Computed values

formula & symmetry & method & magnetization M [μB/atom] \\
\hline
In3N & Imm2 & DFT (r2SCAN) & 0.00 \\